1. Pd8Si (space group #59): r2SCAN atomic volume 15.1 Å³/atom
2. IrScSbTe5 (space group #1): r2SCAN+rVV10 atomic volume 28.8 Å³/atom
3. Gd4O5 (space group #3): r2SCAN volumetric mass density 7.45 g cm⁻³, energy relative to the most stable decomposition products 52 meV per atom, cohesion energy 6.76 eV atom⁻¹
4. CoNiCu4K2S5 (space group #119): r2SCAN elastic shear modulus 25 GPa, tensile modulus 64 GPa
5. AuLiSe2 (space group #12): r2SCAN+rVV10 K0 42 GPa
6. Fe7O11 (space group #15): r2SCAN+U largest local moment 3.88 μB, saturation magnetisation μ_0M_s 0.00 T, min(E_non-FM) − EFM -207 meV per magnetic atom
7. TcCrNa2O6 (space group #14): r2SCAN+U K0 140 GPa
8. K4Mg2OsTaO6F6 (space group P4/mmm): r2SCAN magnetic moment per atom 0.00 μB/atom
9. MgLi6I8 (space group #225): HSE06 computed Eg^dir 4.49 eV, computed band gap in the presence of spin-orbit coupling 4.12 eV
10. SnTi6Pb5O18 (space group #12): r2SCAN+rVV10 atomic volume 14.4 Å³/atom
11. Nb2Zn2Se5 (space group #143): r2SCAN+rVV10 atomic volume 21.5 Å³/atom
12. Ni16O17H2 (space group #164): r2SCAN+U+rVV10 K0 176 GPa
13. Fe2Pb2O5 (space group #60): r2SCAN K0 12 GPa
14. V3BaNS4 (space group #1): r2SCAN largest local moment 1.64 μB, saturation magnetisation μ_0M_s 0.00 T, absolute spin polarisation at the Fermi level 0.00 %
15. CoLaSi2(001) surface (space group #63): r2SCAN work function Φ 3.66 eV
16. MnTeO3 (space group #62), start: HSE06: spin-polarised G₀W₀@HSE06 energy of the lowest unoccupied d state relative to the CBM (G0W0 on HSE06) 1.86 eV
17. ZrBe2La2O7 (space group #113): r2SCAN magnetic moment per atom 0.00 μB/atom
18. Ag3Sc2Ge3 (space group #38): r2SCAN volumetric mass density 7.20 g cm⁻³, energy relative to the most stable decomposition products 37 meV per atom, cohesion energy 3.95 eV atom⁻¹, DOS at EF 0.39 per eV per atom
19. FeCu2F6 (space group #2): r2SCAN+U atomic volume 14.2 Å³/atom
20. Rh3ScO6 (space group #7): r2SCAN volumetric mass density 7.24 g cm⁻³, energy relative to the most stable decomposition products 19 meV per atom, cohesion energy 5.36 eV atom⁻¹
21. ordered K0.5Li0.5O (space group #67): r2SCAN K0 54 GPa
22. Rh3SbTe5 (space group #10): r2SCAN+rVV10 atomic volume 23.5 Å³/atom
23. ZrGaO4 (space group #12): r2SCAN atomic volume 12.4 Å³/atom
24. PtSnO (space group P-1): r2SCAN+rVV10 atomic volume 14.9 Å³/atom
25. Cr3GaC (space group Pm-3m): r2SCAN largest local moment 2.11 μB, saturation magnetisation μ_0M_s 1.39 T, absolute spin polarisation at the Fermi level 1 %, min(E_non-FM) − EFM 17 meV per magnetic atom
26. Ru2NiCuO6 (space group #4): the learned potential PET-OMATPES, at its own relaxed structure and not DFT's MLIP-relaxed volume 10.05 Å³/atom, MLIP formation energy (MLIP-relaxed structures) -1.033 eV atom⁻¹, energy relative to competing phases from a machine-learning potential at its own optimized geometries 43 meV per atom
27. Mn2AlO2F3 (space group P-4m2): r2SCAN+U atomic volume 11.2 Å³/atom
28. BiAg2IO6 (space group #148): HSE06 bulk modulus K at the HSE06 level 129 GPa, shear modulus (HSE06) 43 GPa, Young's modulus E from the HSE06 hybrid functional 117 GPa
29. Ni3VP3 (space group #11): r2SCAN+rVV10 largest local moment 0.96 μB, saturation magnetisation μ_0M_s 0.03 T, absolute spin polarisation at the Fermi level 11 %
30. tetragonal MoSi2(001) surface: PBEsol E_surf 2.63 J/m^2
31. Y2C3Sb (space group #166): r2SCAN+rVV10 atomic volume 19.5 Å³/atom
32. Nb2MnNa2O5 (space group #160): r2SCAN+U K0 150 GPa